Calculated properties

According to PBE, GeSi2O6 [C222] (at 3 GPa) has a volume per atom of 15 Å^3/atom.